Simulation summary

| Compound | Symmetry | Case | Theory | Result |
|---|---|---|---|---|
| β-H2CoO2 | - | - | hybrid DFT (HSE06) | computed electronic band gap 0.0 eV |
| Ruddlesden-Popper BaLa2Fe2O7 | - | - | PBE+U | V/N 14 Å³/atom |
| GeBi2Se2Te2 | Imm2 | - | PET-OMAD-S (machine-learned potential) | V/N 30 Å³/atom |
| ordered Cd0.5Zn0.5O | P3m1, #156 | +1.5% isotropic strain within the (0001) plane | MACE-MPA-0 (machine-learned potential) | lowest Γ-point phonon frequency excluding acoustic modes (imaginary reported as negative) 70.88 cm⁻¹ |